DFT results

r²SCAN run on PdTe2 (palladium ditelluride) [P-3m1], Be on the Pd site (BePd), on 1 of 9 sublattice sites finished: lattice parameter a = 4.044 Å, cell parameter along the c axis = 5.234 Å, average nearest-neighbor distance at the 6-coordinate dopant site = 2.642 Å, per-atom volume change ΔV/V_0 = -1.010 %
r²SCAN run on CaGaI3 [C2/m] finished: lattice parameter a = 7.924 Å, unit cell dimension b = 13.79 Å, cell parameter along the c axis = 8.014 Å
r²SCAN run on hafnium silicide Hf5Si3 [P63/mcm], Ni on the Si site (NiSi), on 1 of 12 sublattice sites finished: lattice parameter a = 7.844 Å, cell parameter along the c axis = 5.505 Å, average nearest-neighbor distance at the 11-coordinate dopant site = 2.863 Å, per-atom volume change ΔV/V_0 = -0.094 %
r²SCAN run on IrNi5Zn6 intermetallic [Cmmm] finished: lattice parameter a = 4.073 Å, unit cell dimension b = 12.21 Å, cell parameter along the c axis = 5.760 Å, theoretical density = 10.18 g/cm³, avg. NN distance r_NN = 2.454 Å, shortest interatomic distance d_min = 2.431 Å
r²SCAN run on hexagonal delafossite ScCuO2, Hg on the Cu site (HgCu), on 1 of 8 sublattice sites finished: lattice parameter a = 3.229 Å, cell parameter along the c axis = 11.52 Å, average nearest-neighbor distance at the 2-coordinate dopant site = 2.241 Å, per-atom volume change ΔV/V_0 = 2.057 %
r²SCAN run on CrIn2SbO8 [Cmmm], F on the O site (FO) (next to 1 Cr), on 1 of 16 sublattice sites finished: lattice parameter a = 6.665 Å, unit cell dimension b = 6.773 Å, cell parameter along the c axis = 6.250 Å, average distance from the impurity site to its closest neighbour = 2.098 Å, per-atom volume change ΔV/V_0 = 0.871 %
r²SCAN run on MgSc3In intermetallic [Cmcm] finished: lattice parameter a = 4.728 Å, unit cell dimension b = 20.67 Å, cell parameter along the c axis = 4.725 Å, theoretical density = 3.940 g/cm³, avg. NN distance r_NN = 3.094 Å, shortest interatomic distance d_min = 3.083 Å
r²SCAN run on PdAu2In [I-4m2], Zn substituting for In, 1 in 8 finished: lattice parameter a = 4.125 Å, cell parameter along the c axis = 8.119 Å, average nearest-neighbor distance at the 12-coordinate dopant site = 2.859 Å, per-atom volume change ΔV/V_0 = -1.124 %